DFT results

transition state 3 of the Y(OH)₂(H₂O)-OY(OH)₂(H₂O) + HF₂⁻ reaction in water (Y–O scission pathway, cluster model of Y₂O₃), 3 further explicit waters, etchant at 1 mol/L, a path on which the metal first binds the new group; at this point: Y-O breaks / B3LYP-D4/C-PCM / magnitude of the imaginary frequency: 49 cm-1
transition state of the gas-phase reaction MoH2Cp2 + cyclo[NHSiH2NHSiH2] → MoH(cyclo[NSiH2NHSiH2])Cp2 + H2, singlet path; second reactant: a molecular model of a silazane ring of two Si; surface modeled: silicon nitride / ωB97X-D3(BJ) / magnitude of the imaginary frequency: 1148 cm-1 / Mo-H distance (additional bond between the two reactants): 1.90 Å / Mo-H Mayer bond order (additional bond between the two reactants): 0.27 / total Hirshfeld charge on the first reactant's atoms: 0.17 e
the transition state of the gas-phase abstraction Co(tmeda)Cl2 + OH → Co(CH3N(CH2)CH2CH2N(CH3)CH3)Cl2 + H2O, triplet path; tmeda: tetramethylethylenediamine / ωB97X-D3(BJ) (remark: spin-contaminated) / magnitude of the imaginary frequency: 795 cm-1 / Co-O distance (additional bond between the two reactants): 1.88 Å / Co-O Mayer bond order (additional bond between the two reactants): 0.65 / total Hirshfeld charge on the first reactant's atoms: 0.12 e / net spin population on the first reactant's atoms: 2.20
saddle point for the gas-phase CrO₂Cl₂ + NH₃ → Cr(NH₂O)(OH)Cl₂ addition, step 2 of 2 on the triplet surface / ωB97X-D3(BJ) / magnitude of the imaginary frequency: 1179 cm-1 / total Hirshfeld charge on the first reactant's atoms: -0.46 e / net spin population on the first reactant's atoms: 1.96
transition state of the gas-phase reaction Mo(N(CH3)2)4 + Si(NH2)4 → Mo(NHSi(NH2)3)(N(CH3)2)3 + HN(CH3)2, singlet path; second reactant: a molecular model of an amino group; surface modeled: silicon nitride / ωB97X-D3(BJ) (remark: another of the model's groups binds in the highest saddle, which may lie too low) / magnitude of the imaginary frequency: 1081 cm-1 / Mo-N distance (additional bond between the two reactants): 2.38 Å / Mo-N Mayer bond order (additional bond between the two reactants): 0.34 / total Hirshfeld charge on the first reactant's atoms: -0.04 e
transition state of the gas-phase abstraction Ta(N(CH3)2)5 + H → Ta(CH3NCH2)(N(CH3)2)4 + H2, doublet pathway / ωB97X-D3(BJ) / magnitude of the imaginary frequency: 1047 cm-1 / total Hirshfeld charge on the first reactant's atoms: 0.07 e / net spin population on the first reactant's atoms: 0.47
the transition state of the gas-phase oxidative addition PtCl2(CO)2 + PH3 → PtH(PH2)Cl2(CO)2, singlet path / ωB97X-D3(BJ) / magnitude of the imaginary frequency: 257 cm-1 / total Hirshfeld charge on the first reactant's atoms: -0.06 e
gas-phase ligand-exchange TS for SiBr(CH₃)₃ + Al(CH₃)₃ → Si(CH₃)₄ + Al(CH₃)₂Br, on the singlet surface / ωB97X-D3(BJ) / magnitude of the imaginary frequency: 240 cm-1 / total Hirshfeld charge on the first reactant's atoms: 0.13 e
second transition state in the aqueous cleavage of the Y-O bond of Y(OH)2(H2O)-OSi(OH)3 (a cluster model of a silicate of Y) by HF2⁻, 3 further explicit waters, etchant at 1 mol/L, a path on which the metal first binds the new group; at this point: Y-F forms / B3LYP-D4/C-PCM / magnitude of the imaginary frequency: 73 cm-1
transition state of the gas-phase silylation Sc(acac)3 + SiH4 → Sc(SiH3)(acac)2 + Hacac, singlet path; Hacac: acetylacetone (enol), acac: acetylacetonate / ωB97X-D3(BJ) / magnitude of the imaginary frequency: 98 cm-1 / total Hirshfeld charge on the first reactant's atoms: 0.21 e
gas-phase ligand-exchange TS for SiBr₄ + Al(C₂H₅)₃ → SiBr₃CH₂CH₃ + Al(C₂H₅)₂Br, on the singlet surface / ωB97X-D3(BJ) / magnitude of the imaginary frequency: 178 cm-1 / total Hirshfeld charge on the first reactant's atoms: 0.08 e
transition state of the gas-phase oxidative addition Rh(hfac)(CO)2 + N2H4 → Rh(hfac)(NH2)2(CO)2, singlet path; hfac: hexafluoroacetylacetonate / ωB97X-D3(BJ) (remark: spin-contaminated) / magnitude of the imaginary frequency: 577 cm-1 / total Hirshfeld charge on the first reactant's atoms: -0.01 e / magnitude of the net spin population on the first reactant's atoms: 0.40